Y8Te (space group P-62m); vdW-DF3-opt2; near-Fermi-level density of states (DOS, window half-width ≈ 0.4 eV) 1.277 states/eV per atom
C8MoSi3Ta4 (space group P3m1), N_C defect (site 4 of 8), substituted fraction x = 1/24; HSE06 (remark: doubtful: it includes the strain energy of another functional's geometry); ΔE_sub -1.12 eV
C8NbSi7 (space group P-4m2), Ge_Si defect (site 3 of 3), substituted fraction x = 1/14; HSE06; near-Fermi-level density of states (DOS, window half-width ≈ 0.4 eV) 0.215 states/eV per atom
Nb2RuSi2 (space group P4/mbm), (100) surface, 9.1 Å film; PBEsol; γ_surf 2.87 J m⁻²
Se3SiY4 (space group I4/mmm), neutral Si_Se defect (site 2 of 2), 32-atom host supercell; OFR2; near-Fermi-level density of states (DOS, window half-width ≈ 0.4 eV) 0.300 states/eV per atom
In2PtSc (space group C2/m), neutral Pt_In defect (4-fold site), 32-atom cell, chemical potentials of the pure elements; r2SCAN; formation enthalpy -0.35 eV
silicon carbide (space group R3m), two-dimensional structure, 1-layer slab; HISS; theoretical minimum vertical band gap 3.804 eV; directionally averaged hole effective mass (harmonic mean) 0.480 m_e; vs lab value: bulk SiC (3C, F-43m): smallest direct gap = 6.0 eV (298 K)
Ti5NiGa4 (space group P4/mmm), (110) surface, 3.9 Å film; HSE06; spin polarisation in the vicinity of the Fermi level 28.94 %; maximum atom-resolved spin moment 0.983 Bohr magnetons
CoMoP2 (10-10) surface (space group P63/mmc), 14.2 Å slab; WC; near-Fermi-level density of states (DOS, window half-width ≈ 0.2 eV) 0.580 states/eV per atom
Bi2F8Fe (space group C2/m); r2SCAN; length of lattice vector a 9.887 Å; b 7.317 Å; lattice parameter c 4.680 Å
stannite silver zinc tin sulfide, Pt_Sn defect, substituted fraction x = 1/4; HSE06 (remark: doubtful: a missing or small moment may come from starting with too little spin, or none); theoretical largest eigenvalue gap in the neighborhood of the Fermi level 0.300 eV; theoretical energy gap between occupied and unoccupied states 0.000 eV; net spin magnetic moment per cell 0.000 Bohr magnetons; maximum atom-resolved spin moment 0.000 Bohr magnetons
GeSe, Al substituting for Ge in a sheet, 11.1% Al; PBEsol (remark: doubtful); net spin magnetic moment per cell 0.500 Bohr magnetons; maximum atom-resolved spin moment 0.034 Bohr magnetons
O6SbSr2Y (010) surface (space group P21/c), 11.7 Å slab; HISS+SOC; E_vac − E_VBM 7.14 eV
PSc3Te (space group P21/m), Br_Te defect, substituted fraction x = 1/6; mBEEF; near-Fermi-level density of states (DOS, window half-width ≈ 0.4 eV) 0.735 states/eV per atom
Cd3Hg2Se6Zn (space group Pm), I_Se defect (site 5 of 6), substituted fraction x = 1/12; PBEsol+D3; theoretical energy gap between occupied and unoccupied states 0.000 eV
Ta2W3Mo2 (space group C2/m), Ti substituting for Ta, 1 in 8; r²SCAN+rVV10+SOC; near-Fermi-level density of states (DOS, window half-width ≈ 0.4 eV) 0.563 states/eV per atom